Computed values

We ran GGA-PBEsol on SbAlP2 (P-4m2) (on the lattice of GaAlP2) and found that its near-Fermi-level density of states (DOS, window half-width ≈ 0.2 eV) is 0.484 states/eV per atom and its Fermi-surface average of v_F is 5.983 10⁵ m/s. When AlNi (R-3m) (+1.5% biaxial strain in the (0001) plane) is calculated with r²SCAN, the near-Fermi-level density of states (DOS, window half-width ≈ 0.2 eV) is 0.367 states/eV per atom, the Fermi-surface average of v_F is 6.854 10⁵ m/s, the strain energy is 4.816 meV per atom and the mean in-plane stress (negative in compression) is 4.285 GPa. We ran GGA-PBE on ordered Hf0.5Ti0.5Mo (P2/m) (at 3 GPa) and found that its near-Fermi-level density of states (DOS, window half-width ≈ 0.2 eV) is 1.096 states/eV per atom. When CoPtAl2 (P4/mmm) (+2% biaxial strain in the (001) plane, other dimensions held) is calculated with optB86b-vdW, the near-Fermi-level density of states (DOS, window half-width ≈ 0.2 eV) is 0.358 states/eV per atom, the Fermi-surface average of v_F is 6.317 10⁵ m/s, the spin polarization near the Fermi level is 21.94 % and the maximum local spin moment is 0.770 Bohr magnetons. We ran GGA-PBE on a 2D form of Hf2TiSe3Te3 and found that its near-Fermi-level density of states (DOS, window half-width ≈ 0.2 eV) is 0.246 states/eV per atom. We ran DFT-LDA on AgCu2Sn (P-6m2) (-1.6% biaxial strain in the (0001) plane) and found that its near-Fermi-level density of states (DOS, window half-width ≈ 0.2 eV) is 0.431 states/eV per atom, its Fermi-surface average of v_F is 9.338 10⁵ m/s, its strain energy is 4.551 meV per atom and its mean in-plane stress (negative in compression) is -2.679 GPa. We ran r2SCAN+D3(BJ) on BaAlSi (P-6m2) (-1% biaxial strain in the (0001) plane) and found that its near-Fermi-level density of states (DOS, window half-width ≈ 0.2 eV) is 0.460 states/eV per atom, its Fermi-surface average of v_F is 4.963 10⁵ m/s, its strain energy is 2.555 meV per atom and its mean in-plane stress (negative in compression) is -1.542 GPa. When NbTi3Ge4 (Pmmm) is calculated with GGA-PBEsol, the near-Fermi-level density of states (DOS, window half-width ≈ 0.2 eV) is 0.585 states/eV per atom.